Computed values

With rev-vdW-DF2//r2SCAN+rVV10, we obtain for the reaction O-H* + Cu(hfac)(vtms) → O-Cu(vtms)* + Hhfac (first ligand exchange; vtms = vinyltrimethylsilane) on hydroxylated α-Al2O3(0001), with 15.3 bridging OH per nm² (cell area 1.37 nm²) (remark: r2SCAN+rVV10 missed its lab check on barriers; a higher saddle may lie on the way; no saddle was found) a forward barrier from the adsorbed state of 2.00 eV and an overall kinetic barrier (largest E_later − E_earlier over all pairs of states, counting desorption) of 2.00 eV.
Calculations on a substrate-free layer, 0.75 nm thick, parallel to the (101) plane of copper dialuminide (I4/mcm, No. 140) (atomic layers: 12, termination: Al on Cu (both surfaces), as-cut outer layer spacing: 0.34 Å, adsorbate: Cl (ordered, top surface), coverage: 4.3 atoms/nm², temperature: 300 K, current direction: [010]) with RPBE on rescaled r2SCAN geometries (remark: not checked against measurements) yield a width-normalised Sharvin conductance G_Sh/W of 6.31 G₀/nm, an area-normalized ballistic conductance of 0.640 ×10¹⁵ S/m², a ballistic conductance per unit area relative to bulk of 0.678, a relative conductivity σ/σ_bulk (constant-τ approximation, same τ for both) of 0.361 and a ballistic conductance normalized to the clean-film value in the same crystallographic direction of 0.964.
Calculations on an O atom (neighbours In at 2.02 Å (which has 5 O), In at 2.11 Å (6 O), In at 2.15 Å (6 O)) in amorphous In-Ga-Zn oxide (In:Ga:Zn = 2:2:1) (defect-free, quenched sample 8, 1 eV broadening, energy scale calibrated to ZnO's measured peak) with r2SCAN with a full core hole (remark: not checked against measurements; a learned potential made the glass) yield an O K-edge XAS peak cross-section (1st of 3 peaks) of 1.03 Mb, an O K-edge XAS intensity at the top of peak 2 of 3 (as a cross section) of 0.74 Mb and an oxygen K-edge X-ray absorption cross section at peak 3 of 3 of 0.41 Mb.
With r2SCAN+rVV10, we obtain for the etch step *Zr + *OH + HBr(g) → *Zr-Br + H2O(g) (HBr turning OH into H2O) on hydroxylated m-ZrO2(001), bridging OH 7.5 nm⁻² (cell area 1.07 nm²) a Zr-Br distance in the product between the atoms that were meant to bond of 3.34 Å.
With r2SCAN+rVV10, we obtain for the etch step (*Si)SiF3 + Br2(g) → *SiBr + SiBrF3(g) (Br2 breaking the last Si-Si back bond; once the site has reacted with 2 F2) on (2×1)-reconstructed Si(100) surface with each dimer atom capped by a single F (cell area 1.18 nm²) (remark: its k-points omit Γ, so the gap may be too wide; may include the relief of strain in an etched pit) an E_HOMO − E_vac of the slab (after the step, any gaseous product desorbed) of -6.76 eV and a vacuum-referenced energy of the slab's lowest unoccupied state after reaction and desorption of any volatile product of -5.20 eV.
With HISS, we obtain for a regular Si-Si bond with added 2 F near the interface of SiO2 on Si0.5Ge0.5(001) strained to Si (1.6 Å into the Si0.5Ge0.5 from interface 1) (remark: one site in one model; not checked against measurements) a binding energy against dissociation into 2 free F atoms (positive = bound), with charge +1 conserved of 9.97 eV.
With RPBE//rev-vdW-DF2, we obtain for surface-bound SiCl2 on (210)-oriented HfSi (silicon termination, axial lengths b < c < a) (remark: the same calculation in rev-vdW-DF2 missed its lab check) an adsorbate binding energy (negative = attractive) of -1.68 eV and a ΔE_f (vs. HCl(g), SiH4(g), H2(g)) of -1.77 eV.
Calculations on the protolysis reaction ReF6(g) + (CH3)3CNH2(g) → Re((CH3)3CNH)F5(g) + HF(g) with PW6B95-D3(BJ)//ωB97X-D3(BJ) (remark: the same calculation in ωB97M-V missed its lab check on transition metals' reaction enthalpies; strong spin-orbit coupling is left out) yield a reaction enthalpy ΔH_r (298 K) of -61.9 kJ mol⁻¹.
Calculations on the etch step (*Ge)GeI3 → *GeI + GeI2(g) (GeI2 leaving; once the site has reacted with 2 HI) on Ge(111) whose top-layer Ge atoms each carry one H (1.25 nm² supercell) with HSE06-D3(BJ)//r2SCAN+rVV10 with a ωB97M-V cluster correction (remark: r2SCAN+rVV10 missed its lab check on desorption) yield a ΔE_r for forming the separated products of 0.84 eV and an energy change on desorption of the gaseous product of 0.70 eV.
With r2SCAN+rVV10, we obtain for Ca,Ta-codoped polar orthorhombic Hf0.5Zr0.5O2 (Pca2₁) with 3.12% Ca and 6.25% Ta on the cation sites (cell and ions relaxed to zero stress, single Zr15Hf14Ta2CaO64 SQS cell, single-domain state, 1 along the long axis, 3 along P measured from the fluorite phase) (remark: not checked against measurements) a piezoelectric charge constant d33 of -2.3 pm/V, a piezoelectric charge constant d31 of -2.8 pm/V, a piezoelectric charge constant d32 of -2.4 pm/V, a piezoelectric charge constant d15 of -2.4 pm/V, a piezoelectric charge constant d24 of 8.0 pm/V and an effective piezoelectric coefficient d33,f of a clamped film along c of -3.88 pm/V.
Calculations on an O atom (neighbours Ga at 1.79 Å (which has 4 O), Ga at 1.84 Å (4 O), Ga at 1.95 Å (6 O); 3.03 Å from the defect) at an O vacancy holding one H (charge +1; as H on metal; the missing O was bonded to 4 Ga; nearest metals Ga at 1.9 Å, Ga at 2.1 Å, Ga at 2.5 Å, Ga at 2.7 Å and Ga at 3.0 Å) in amorphous In-Ga-O with In:Ga = 1:5 with LAK on r2SCAN geometries (remark: such values missed their lab check; a learned potential made the glass; the structure isn't a minimum in HSE06; includes a lasting rearrangement of the glass) yield a nuclear quadrupole coupling constant C_Q of ¹⁷O of 5.08 MHz and an EFG asymmetry parameter η of 0.49.
With binary-encounter-Bethe (BEB) theory on G0W0 levels//ωB97X-D3(BJ), we obtain for gaseous BCl2(StBu) (name: (tert-butanethiolato)dichloroborane) (remark: not checked against measurements) an electron-impact total ionization cross section (TICS) at 70 eV of 23.8 Å², an electron-impact total ionization cross section (TICS) at 100 eV of 22.8 Å², an electron-impact total ionization cross section (TICS) at 200 eV of 17.6 Å², an electron-impact total ionization cross section (TICS) at 500 eV of 10.1 Å² and an electron-impact total ionization cross section (TICS) at 1000 eV of 6.06 Å².
With r2SCAN+rVV10, we obtain for the etch step (*N)(*O)2Si(NH2) + HF(g) → (*O)2SiF(NH2) + *NH (HF breaking the Si-N back bond, with a neighbouring group of the surface as the proton's relay) on amorphous Si2N2O with 1.7 NH2, 3.4 OH and 3.4 NH per nm² (at the Si that starts bonded to O at 1.63, O at 1.64, N at 1.71 and N at 1.72 Å, whose 1.72 Å bond breaks, 1.18 nm² cell) (remark: not checked against measurements; one patch of a glass that a learned potential made; one site of one small amorphous model; the surface is metastable, as it has a lower form) an adsorption energy E_ads before reaction (negative = exothermic) of -0.99 eV and a relative energy of the product at the best site found (separated reactants as zero) of -0.68 eV.
Calculations on acid hydrolysis of the Si–O bond in the SiGe cluster model SiH2(GeH3)-OH by aqueous H3O⁺ (3 added explicit waters, c(etchant) = 1 mol/L, along the associative path) with ωB97M-V/SMD//B3LYP-D4 (remark: this method missed its lab check; probably too high, as the hydronium must stay beside the bond) yield a maximum Gibbs energy rise from the reactants or any minimum to a later transition state at 25 °C of 48.1 kJ mol⁻¹, a log10 of the reaction rate per bond in 1/s from the Eyring equation at 25 °C with 1 M etchant of 4.4 and a dilute-limit log k at 25 °C (k = second-order Eyring rate constant per bond in M⁻¹ s⁻¹) of 4.4.
Calculations on vanadium (V, which isn't a vacancy) on Si's site next to interstitial H in 4H-SiC (P63mc) (4H polytype, charge -1, nearly C3v symmetry, local vibrational mode: the highest of 3, mainly a stretch of V-H) with PBEsol at r2SCAN's lattice yield a harmonic wavenumber ν̃ of 1724 cm-1.
With HSE, we obtain for a Co-on-Al substitution (Co_Al) in rhombohedral lanthanum aluminate (spin magnetic moments of 0 and 1 μB in charge states 0 and -1, respectively, metastable in charge state -1) (remark: a lower electronic state was found; such energies were too low in their lab check) a photon energy of vertical emission on electron capture at charge 0, if radiative of 0.94 eV, an E_opt (vertical), electron photoionization to the conduction band from charge -1 of 3.59 eV, a vertical transition energy for radiative hole capture, initial charge state -1 of 1.88 eV and a vertical photoionisation energy for hole release from charge state 0 of 4.53 eV.
With PBE0-D3(BJ)/SMD//B3LYP-D4, we obtain for the aqueous cleavage of the Si-C bond of Si(OH)3-C6H5 (a cluster model of a low-k film, as made or after a plasma) by F⁻ (3 further explicit waters, etchant at 1 mol/L, associative path) (remark: this method missed its lab check) a free energy of the pre-reaction complex with respect to the isolated reactants at 25 °C of 13.9 kJ mol⁻¹, a Gibbs free energy of the first transition state (Si-F bond formation) relative to the separated reactants at 25 °C of 53.5 kJ mol⁻¹, a free energy of the adduct intermediate relative to the isolated reactants at 25 °C of 38.6 kJ mol⁻¹, a TS2 free energy relative to the reactants at infinite separation (Si-C breaking, transfer of 2 H, T = 25 °C) of 133.4 kJ mol⁻¹ and a ΔG of the product complex vs. separated reactants (25 °C) of -65.3 kJ mol⁻¹.
With r2SCAN+rVV10 on rev-vdW-DF2 geometries, we obtain for an ordered monolayer of C6H6O (R-OH → RO* + ½ H2, R = phenyl) on clean Al(111) (remark: not checked against measurements; a thicker slab binds a little more weakly; a small difference, which magnifies errors) a differential reaction energy per molecule from 3.63 to 4.15 molecules/nm² (negative = favorable) of -1.2 eV and a differential reaction energy per molecule from 4.15 to 4.84 molecules/nm² (negative = favorable) of -2.0 eV.
Calculations on an MFM capacitor at 0 V (ferroelectric: Pca21 Hf0.5Zr0.5O2 (111), both electrodes: Pt (111)) (6 cation planes thick, ordered alloy, fcc Pt strained to fit the film, abrupt single-domain model, polarization counted from cubic fluorite, with 1 O added for each outermost cation at its top interface, at the bottom electrode) with TASK on r2SCAN+rVV10 geometries (remark: the same calculation in r2SCAN+rVV10 missed its lab check; an electrode reconstructed; includes any change in the interface's bonding) yield a change in the interfacial barrier E_C − E_F on ferroelectric switching (P away from minus toward the electrode) of 0.25 eV.
With HSE06 ΔSCF on r2SCAN geometries, we obtain for Be on B's site in BN (F-43m) (charge -1, atom: B with 4 N at 1.52 to 1.58 Å, 2.5 Å from the defect) (remark: such values missed their lab check, which had only other elements) a B 1s core-level shift (CLS) referenced to the ideal bulk crystal of -0.78 eV.
With PBE0-D3(BJ) on r2SCAN+rVV10 geometries, we obtain for one H2 molecule in amorphous HfAl2O5 network (lowest-energy site in one cell, centered 2.27 Å from the nearest atom of the pristine glass, shortest contact H–O 2.03 Å) (remark: not checked against measurements; a learned potential made the glass; for the intact gas, which may also react with the glass) an E(host + dissolved gas) − E(host) − E(free gas) of 0.17 eV.
With optB88-vdW//rev-vdW-DF2, we obtain for the splitting of adsorbed H2 into 2 adsorbed hydrogen atoms on the iridium (111) surface carrying 7.8 NH species per square nanometer (supercell area of 1.03 nm²) (remark: the same calculation in rev-vdW-DF2 missed its lab check on clean surfaces' barriers; the layer has a lower arrangement that the search missed; the barrier may be too high, as the path starts above the reactants' lowest state; counts from the reactant's rearranged layer; the top may be too high, as its layer is in a higher form than the reactant's; the saddle is mainly another motion than the bond's breaking) an E_TS relative to the gas-phase reactant of 0.55 eV.
With HSE, we obtain for a germanium vacancy (V_Ge) in the vicinity of the Ge(001)-Al2O3 interface (4-fold Ge-coordinated site in Ge, 7.6 Å away from interface 1, where the upper Ge(001) face meets Al2O3) (remark: one site in one model; shallow levels aren't counted; a nearby site is lower; a lower state of another sort isn't counted) a ground-state charge state in the p-type limit (E_F at the Ge VBM) of -1 e and a charge state of lowest formation energy at the Ge conduction band minimum of -3 e.
With a collision-limit estimate on CCSD(T)//PBE0-D3(BJ), we obtain for the gas-phase reaction Y(OAc)3 → Y(OAc)2 + OAc (remark: not checked against measurements; the program warned about an electronic state) an upper limit of log10 k∞ (k∞ in s⁻¹) at 200 °C of -47.3, an upper limit of log10 k∞ (k∞ in s⁻¹) at 300 °C of -35.6 and an upper limit of log10 k∞ (k∞ in s⁻¹) at 400 °C of -27.4.